Relaxed structures from a DFT study of Cu on Ga's site next to a vacancy of As in GaAs (F-43m)

They can include metastable forms, forms that only their symmetry keeps from distorting, and reference structures, such as a clean host or a free molecule. Many lattices were held, and may come from another functional. Learned potentials proposed many of the starting structures, and made any amorphous part.

A supercell with the defect (107 As, 1 Cu and 107 Ga atoms, charge +1), relaxed in r2SCAN:
215
Lattice="0 0 -17.0037 17.0042 0 0 0 -17.0043 0" pbc="T T T"
Ga 11.348 -16.998 -16.995
Ga 8.512 -14.171 -17.002
Ga 5.675 -11.33 -16.996
Ga 16.998 -11.347 -16.995
Ga 2.843 -8.525 -16.988
Ga 8.508 -8.508 -16.995
Ga 14.171 -8.512 -17.002
Ga 5.698 -5.698 -16.98
Ga 11.33 -5.675 -16.996
Ga 8.525 -2.843 -16.988
Ga 2.791 -14.143 -16.938
Ga 14.143 -2.791 -16.938
Cu 16.762 -16.763 -16.761
Ga 3.118 -3.118 -16.67
As 1.413 -15.636 -15.64
As 7.086 -15.584 -15.583
As 12.779 -15.594 -15.593
As 9.926 -12.757 -15.585
As 15.594 -12.779 -15.593
As 4.264 -12.739 -15.582
As 1.416 -9.926 -15.583
As 7.091 -9.919 -15.583
As 12.757 -9.926 -15.585
As 4.253 -7.093 -15.581
As 9.919 -7.091 -15.583
As 15.584 -7.086 -15.583
As 7.093 -4.253 -15.581
As 12.739 -4.264 -15.582
As 9.926 -1.416 -15.583
As 15.635 -1.414 -15.639
As 1.363 -4.275 -15.536
As 4.275 -1.363 -15.536
Ga 0.05 -14.205 -14.204
Ga 5.667 -14.164 -14.162
Ga 11.358 -14.184 -14.182
Ga 14.184 -11.358 -14.182
Ga 2.837 -11.338 -14.159
Ga 8.511 -11.341 -14.168
Ga 0 -8.511 -14.169
Ga 5.678 -8.51 -14.159
Ga 11.341 -8.511 -14.168
Ga 8.51 -5.677 -14.159
Ga 14.164 -5.667 -14.162
Ga 11.338 -2.837 -14.159
Ga 14.205 -0.05 -14.204
Ga 8.511 0 -14.169
Ga 2.786 -16.937 -14.144
Ga 2.847 -5.698 -14.137
Ga 5.698 -2.847 -14.137
Ga 16.937 -2.787 -14.144
As 9.925 -15.586 -12.756
As 15.594 -15.594 -12.781
As 1.416 -12.755 -12.755
As 7.09 -12.753 -12.752
As 12.757 -12.757 -12.757
As 9.921 -9.921 -12.752
As 15.586 -9.925 -12.756
As 12.753 -7.09 -12.752
As 1.414 -1.414 -12.752
As 12.755 -1.416 -12.755
As 4.263 -15.583 -12.74
As 4.253 -9.918 -12.748
As 1.411 -7.095 -12.742
As 7.086 -7.086 -12.748
As 4.251 -4.251 -12.744
As 9.918 -4.253 -12.748
As 15.583 -4.263 -12.74
As 7.095 -1.411 -12.742
Ga 14.184 -14.184 -11.358
Ga 5.673 -16.997 -11.33
Ga 16.996 -16.996 -11.347
Ga 2.837 -14.16 -11.337
Ga 8.51 -14.17 -11.339
Ga 0.004 -11.34 -11.34
Ga 5.673 -11.336 -11.335
Ga 11.341 -11.341 -11.34
Ga 2.84 -8.507 -11.328
Ga 8.506 -8.506 -11.334
Ga 14.17 -8.51 -11.339
Ga 5.672 -5.672 -11.329
Ga 11.336 -5.673 -11.335
Ga 16.997 -5.673 -11.33
Ga 2.826 -2.826 -11.337
Ga 8.507 -2.84 -11.328
Ga 14.161 -2.836 -11.337
Ga 11.34 -0.004 -11.34
As 1.415 -15.583 -9.926
As 7.09 -15.585 -9.919
As 12.756 -15.586 -9.927
As 9.921 -12.753 -9.921
As 15.586 -12.756 -9.927
As 4.253 -12.749 -9.918
As 1.416 -9.918 -9.918
As 7.086 -9.918 -9.917
As 12.753 -9.921 -9.921
As 4.251 -7.083 -9.914
As 9.918 -7.086 -9.917
As 15.585 -7.09 -9.919
As 1.417 -4.253 -9.923
As 7.083 -4.251 -9.914
As 12.749 -4.253 -9.918
As 4.253 -1.416 -9.923
As 9.918 -1.416 -9.918
As 15.583 -1.415 -9.926
Ga 2.842 -16.99 -8.524
Ga 8.506 -16.997 -8.506
Ga -0.001 -14.169 -8.511
Ga 5.677 -14.161 -8.508
Ga 11.341 -14.17 -8.509
Ga 2.839 -11.329 -8.506
Ga 8.506 -11.335 -8.504
Ga 14.17 -11.341 -8.509
Ga 5.67 -8.502 -8.501
Ga 11.335 -8.506 -8.505
Ga 16.997 -8.506 -8.506
Ga 2.831 -5.665 -8.505
Ga 8.502 -5.67 -8.501
Ga 14.161 -5.677 -8.509
Ga 5.665 -2.83 -8.505
Ga 11.329 -2.839 -8.506
Ga 16.99 -2.842 -8.524
Ga 14.17 0.001 -8.511
As 4.252 -15.582 -7.092
As 9.919 -15.584 -7.091
As 15.583 -15.583 -7.087
As 12.752 -12.752 -7.09
As 1.409 -12.742 -7.096
As 7.086 -12.749 -7.086
As 4.251 -9.915 -7.083
As 9.918 -9.918 -7.085
As 15.584 -9.919 -7.091
As 1.421 -7.089 -7.089
As 7.083 -7.082 -7.082
As 12.749 -7.086 -7.086
As 9.915 -4.251 -7.083
As 15.582 -4.252 -7.092
As 4.249 -4.249 -7.082
As 1.414 -1.414 -7.12
As 7.089 -1.42 -7.089
As 12.742 -1.409 -7.096
Ga 5.694 -16.983 -5.694
Ga 11.33 -16.997 -5.673
Ga 8.51 -14.162 -5.676
Ga 14.163 -14.163 -5.665
Ga 2.846 -14.138 -5.698
Ga 5.672 -11.331 -5.671
Ga 11.336 -11.336 -5.672
Ga 16.997 -11.33 -5.673
Ga 2.831 -8.506 -5.664
Ga 8.502 -8.502 -5.669
Ga 14.162 -8.51 -5.676
Ga 5.666 -5.666 -5.666
Ga 11.331 -5.672 -5.671
Ga 16.982 -5.694 -5.694
Ga 2.815 -2.815 -5.709
Ga 8.506 -2.831 -5.664
Ga 14.138 -2.846 -5.698
Ga 0.011 -0.011 -5.71
As 7.092 -15.583 -4.252
As 12.739 -15.583 -4.263
As 1.362 -15.536 -4.276
As 4.251 -12.746 -4.251
As 9.918 -12.75 -4.253
As 15.583 -12.739 -4.263
As 1.417 -9.923 -4.253
As 7.084 -9.916 -4.25
As 12.75 -9.918 -4.253
As 9.916 -7.084 -4.25
As 15.583 -7.092 -4.252
As 1.436 -4.26 -4.259
As 12.746 -4.251 -4.251
As 4.26 -1.436 -4.259
As 9.923 -1.417 -4.253
As 15.536 -1.361 -4.276
As 4.25 -7.082 -4.249
As 7.082 -4.25 -4.249
Ga 3.113 -16.671 -3.115
Ga 16.671 -3.113 -3.115
Ga 8.524 -16.991 -2.841
Ga 14.144 -16.938 -2.788
Ga 11.339 -14.161 -2.834
Ga 5.698 -14.139 -2.846
Ga 16.939 -14.144 -2.788
Ga 2.827 -11.338 -2.826
Ga 8.508 -11.33 -2.838
Ga 14.161 -11.339 -2.834
Ga 5.666 -8.506 -2.83
Ga 11.33 -8.508 -2.838
Ga 16.991 -8.524 -2.841
Ga 2.815 -5.711 -2.814
Ga 8.506 -5.666 -2.83
Ga 14.139 -5.698 -2.846
Ga 5.711 -2.815 -2.814
Ga 11.338 -2.827 -2.826
As 9.927 -15.584 -1.415
As 15.639 -15.639 -1.414
As 4.276 -15.538 -1.363
As 1.415 -12.752 -1.415
As 12.756 -12.756 -1.415
As 7.096 -12.744 -1.41
As 4.254 -9.923 -1.417
As 9.92 -9.92 -1.414
As 15.584 -9.926 -1.415
As 1.416 -7.122 -1.413
As 7.091 -7.091 -1.419
As 12.743 -7.096 -1.409
As 4.265 -4.265 -1.437
As 9.923 -4.254 -1.417
As 15.538 -4.276 -1.363
As 7.122 -1.416 -1.413
As 12.753 -1.415 -1.415
Ga 14.207 -14.206 -0.048
Ga 11.342 -11.342 -0.003
Ga 0.013 -5.71 -0.012
Ga 5.711 -0.013 -0.012
